| crystal | system | functional | remark | log10 of the reactive sticking coefficient at 300 °C, neglecting site blocking by the layer |
|---|---|---|---|---|
| decomposition of surface-bound HCOOH to surface-bound HCOO and H on Ru(0001) with 5.9 coadsorbed CH3 per nm² | supercell area of 1.02 nm² | harmonic transition-state theory on rev-vdW-DF2 | this method missed its lab check on clean surfaces' barriers; any barrier to entering the layer is left out | 0.0 |
| reaction MoH2Cp2* → MoHCp2* + H* on Mo(321) precovered with 10.8 O per nm² | supercell area of 1.67 nm² | harmonic transition-state theory on RPBE//rev-vdW-DF2 | no saddle, as the path falls straight to the products; may be too fast, as any rise to the separated fragments isn't counted | -15.5 |
| the reaction Rh(cod)(Cp)* → Rh(cyclo[CH2CH2CHCHCH2CHCHCH])(Cp)* + H* on Rh(211) precovered with 7.9 NH per nm² | 1.78 nm² cell, cod: 1,5-cyclooctadiene | harmonic transition-state theory on RPBE//rev-vdW-DF2 | any barrier to entering the layer is left out; may be too fast, as any rise to the separated fragments isn't counted | -23.0 |